rev-vdW-DF2 gives SiSiSi adsorbed on Mo(321) (remark: an adsorbate's atoms are at most weakly bonded to each other) a net charge of the adsorbed species by Bader analysis of -1.03 e, a ΔWF on adsorption, 1.11 nm² per adsorbate of 0.22 eV and a maximum harmonic vibrational wavenumber of the adsorbate of 280 cm-1.
rev-vdW-DF2 gives SiH<sub>2</sub>SiH<sub>2</sub> on (010)-oriented NiSi with a mixed Ni/Si terminating layer (crystal axes chosen so that b < a < c) (remark: some starts fell apart, so it may be short-lived) a net charge of the adsorbed species by Bader analysis of 0.03 e, a ΔWF on adsorption, 1.16 nm² per adsorbate of -0.18 eV and a maximum harmonic vibrational wavenumber of the adsorbate of 2120 cm-1.
rev-vdW-DF2 gives CH<sub>3</sub>CH<sub>2</sub>O/Ru(0001) a net charge of the adsorbed species by Bader analysis of -0.46 e, a ΔWF on adsorption, 1.02 nm² per adsorbate of -0.72 eV and a maximum harmonic vibrational wavenumber of the adsorbate of 3012 cm-1.
r2SCAN+rVV10 gives SiF<sub>2</sub>(ads) on a-HfO<sub>2</sub>, OH site density 6.7 /nm² (not dissociated, surface concentration 0.84E14 cm-2) (remark: one small patch, and a learned potential made the glass) a net charge of the adsorbed species by Bader partitioning of -0.01 e and a vacuum-level change caused by the adsorbate of 0.85 eV.
r2SCAN+rVV10 predicts that Co(CO)3(NO) adsorbed on α-cristobalite SiO2(101) with 2.4 OSiMe3 and 2.4 OH per nm² (coverage 0.61 per nm², intact) (remark: one of several forms of this termination) has a net charge of the adsorbed species by Bader partitioning of -0.01 e and a vacuum-level change caused by the adsorbate of 0.03 eV.
rev-vdW-DF2 predicts that SiH<sub>4</sub>(ads) on C54-TiSi<sub>2</sub>(111) (Si-term., 17.6 Ti/nm² preadsorbed) (1.36 nm² surface supercell) (remark: an adsorbed state may be short-lived; it may split as it lands) has a net charge of the adsorbed species by Bader analysis of -0.18 e, a work function change upon adsorption, ΔΦ of -0.24 eV and a maximum harmonic vibrational wavenumber of the adsorbate of 2181 cm-1.
rev-vdW-DF2 predicts that cyclic CH(O)CHCHCHCH adsorbed on the Rh(111) surface has a net charge of the adsorbed species by Bader analysis of -0.52 e, a ΔWF on adsorption, 1.01 nm² per adsorbate of -0.68 eV and a maximum harmonic vibrational wavenumber of the adsorbate of 3067 cm-1.
rev-vdW-DF2 gives MeCp adsorbed on Ir(111) precovered with 5.6 CO per nm² (1.61 nm² cell) a net charge of the adsorbed species by Bader analysis of 0.00 e, a work function change upon adsorption, ΔΦ of -0.51 eV and a maximum harmonic vibrational wavenumber of the adsorbate of 3108 cm-1.
rev-vdW-DF2 gives HCl(ads) on (Al,Ni)-terminated NiAl(110) with O preadsorbed at 8.5 nm⁻² (0.94 nm² surface supercell) a net charge of the adsorbed species by Bader analysis of 0.02 e, a work function change upon adsorption, ΔΦ of -0.57 eV and a maximum harmonic vibrational wavenumber of the adsorbate of 2812 cm-1.
r2SCAN+rVV10 predicts that tBuOH adsorbed on hydroxylated anatase TiO2(001), with 4.7 terminal OH per nm² (not dissociated, surface concentration 0.78E14 cm-2) (remark: the real surface's reconstruction is left out) has a net charge of the adsorbed species by Bader partitioning of 0.06 e and a vacuum-level change caused by the adsorbate of -0.39 eV.
r2SCAN+rVV10 gives HNMe2 adsorbed on hydroxylated bixbyite In2O3(111), with 3.4 bridging OH per nm² (not dissociated, surface concentration 0.56E14 cm-2) a net charge of the adsorbed species by Bader partitioning of 0.09 e and a vacuum-level change caused by the adsorbate of -0.25 eV.
r2SCAN+rVV10 gives H<sub>2</sub>O adsorbed on the hydroxylated (0001) surface of α-Al<sub>2</sub>O<sub>3</sub> carrying 5.1 terminal and 5.1 bridging OH per nm² (not dissociated, surface concentration 0.73E14 cm-2) a net charge of the adsorbed species by Bader partitioning of 0.02 e and a vacuum-level change caused by the adsorbate of -0.17 eV.
rev-vdW-DF2 predicts that OC(O)CC(O)CF<sub>2</sub>O/Cu(111) has a net charge of the adsorbed species by Bader analysis of -2.08 e, a ΔWF on adsorption, 1.41 nm² per adsorbate of 1.03 eV and a maximum harmonic vibrational wavenumber of the adsorbate of 1680 cm-1.
rev-vdW-DF2 gives SiHOC(CH<sub>3</sub>)(CHC(CH<sub>3</sub>)(O))* on Si-terminated CoSi<sub>2</sub>(111) a net charge of the adsorbed species by Bader analysis of -1.14 e, a ΔWF on adsorption, 1.12 nm² per adsorbate of -0.53 eV and a maximum harmonic vibrational wavenumber of the adsorbate of 3031 cm-1.
r2SCAN+rVV10 predicts that 1,3-dimethylimidazol-2-ylidene adsorbed on amorphous Si2N2O with 1.7 NH2, 3.4 OH and 3.4 NH per nm² (coverage 0.85 per nm², intact) (remark: one small patch, and a learned potential made the glass; the surface is metastable, as it has a lower form) has a net charge of the adsorbed species by Bader partitioning of 0.13 e and a vacuum-level change caused by the adsorbate of -0.63 eV.
rev-vdW-DF2 gives CCCC on Ni-terminated delta-Ni<sub>2</sub>Si(100) (axes b < a < c) a net charge of the adsorbed species by Bader analysis of -1.27 e, a ΔWF on adsorption, 1.05 nm² per adsorbate of 0.35 eV and a maximum harmonic vibrational wavenumber of the adsorbate of 1825 cm-1.
rev-vdW-DF2 gives surface-bound Ru(CH<sub>2</sub>C(CH)CH<sub>2</sub>) on RuAl (100), Al-terminated a net charge of the adsorbed species by Bader analysis of -3.11 e, a ΔWF on adsorption, 1.07 nm² per adsorbate of 0.59 eV and a maximum harmonic vibrational wavenumber of the adsorbate of 3029 cm-1.
r2SCAN+rVV10 gives Si(nPr)(OMe)3 adsorbed on TiN(111), with a full layer of O in the places of the next N, and H on one O in three (not dissociated, surface concentration 0.62E14 cm-2) (remark: an idealized termination) a net charge of the adsorbed species by Bader partitioning of 0.06 e and an adsorption-induced work function change of -0.40 eV.
r2SCAN+rVV10 gives Mo(NMe2)4 adsorbed on Si(100)-(2×1), with one H on each dimer atom (not dissociated, surface concentration 0.85E14 cm-2) (remark: the gap nearly closes, so it's sensitive to the cell and method) a net charge of the adsorbed species by Bader partitioning of 0.13 e and a vacuum-level change caused by the adsorbate of -0.71 eV.
r2SCAN+rVV10 predicts that Ta(NtBu)(NEt2)3 adsorbed on β-Si3N4(0001) with 6.0 NH2 and 6.0 NH per nm² (not dissociated, surface concentration 0.67E14 cm-2) has a net charge of the adsorbed species by Bader partitioning of -0.01 e and a vacuum-level change caused by the adsorbate of -0.06 eV.
r2SCAN+rVV10 gives AlMe2Cl adsorbed on bare wurtzite ZnO(10-10) (not dissociated, surface concentration 0.75E14 cm-2) (remark: at best metastable, as a reacted form is lower in r2SCAN+rVV10) a net charge of the adsorbed species by Bader partitioning of 0.13 e and a vacuum-level change caused by the adsorbate of 0.24 eV.
rev-vdW-DF2 gives MoF<sub>6</sub> adsorbed on the F-precovered (9.7 nm⁻²), Si-terminated (112) surface of tetragonal MoSi<sub>2</sub> (1.24 nm² surface supercell) (remark: the surface itself rearranges; the layer rearranges into a higher form than its reference, and a lower one may exist; an adsorbed state may be short-lived; may include a further rebuilding of the surface) a net charge of the adsorbed species by Bader analysis of -1.19 e, a work function change upon adsorption, ΔΦ of 0.22 eV and a maximum harmonic vibrational wavenumber of the adsorbate of 708 cm-1.
rev-vdW-DF2 predicts that CHCC on the Si/Ti-terminated (0001) surface of Ti<sub>5</sub>Si<sub>3</sub> (remark: the program warned about an electronic state) has a net charge of the adsorbed species by Bader analysis of -2.72 e, a ΔWF on adsorption, 1.44 nm² per adsorbate of -0.02 eV and a maximum harmonic vibrational wavenumber of the adsorbate of 3008 cm-1.
rev-vdW-DF2 predicts that CHCHC on the Co/Si-terminated (100) surface of CoSi has a net charge of the adsorbed species by Bader analysis of -1.93 e, a ΔWF on adsorption, 1.17 nm² per adsorbate of -0.25 eV and a maximum harmonic vibrational wavenumber of the adsorbate of 3051 cm-1.